Computed values

Compound	Symmetry	System	Functional	Remark	Result
orthorhombic TaNbAsP	Imm2, #44	-3.6% biaxial strain in the (010) plane	DFT-r2SCAN	-	unit-cell parameter a 3.255 angstrom; b-axis length 3.519 angstrom; c 11.19 angstrom; crystallographic density D$_x$ 9.843 g/cc; average nearest-neighbor distance ⟨d$_{NN}$⟩ 2.520 angstrom; shortest Ta–neighbor distance in the first coordination shell 2.476 angstrom
Pt2Ag2AlAs	P4mm	+0.5% biaxial strain in the (100) plane	revPBE	-	N(E) within ~0.2 eV of E$_F$ 0.542 states/eV per atom
monoclinic GaAl$_6$NAs$_6$	Cm, #8	-	DFT-r2SCAN	doubtful	electron effective mass 0.55 mₑ
fcc potassium	-	-	PET-OMat-S (machine-learned potential)	-	elastic stiffness c11 3.37 GPa; elastic stiffness c12 3.48 GPa; elastic stiffness c44 2.35 GPa
trigonal InAl$_2$N$_3$	P3m1, #156	-	DFT-PBE	-	crystallographic density D$_x$ 4.723 g/cc; average nearest-neighbor distance ⟨d$_{NN}$⟩ 1.934 angstrom; unit-cell parameter a 3.254 angstrom; c 8.082 angstrom; average distance from the N site to its 4 nearest neighbors 2.006 angstrom
orthorhombic Ru$_2$TiAl$_3$	Pmmm, #47	-	DFT-PBE	-	enthalpy of formation -0.52 eV atom⁻¹
tetragonal RbAgO	P4/nmm, #129	on the lattice of RbKO	DFT (LDA)	-	calculated lowest direct band-gap energy E$_{dir}$ 0.635 eV
cubic Y$_3$InP$_4$	Pm-3m, #221	-	DFT-PBEsol	-	B$_0$ 86 GPa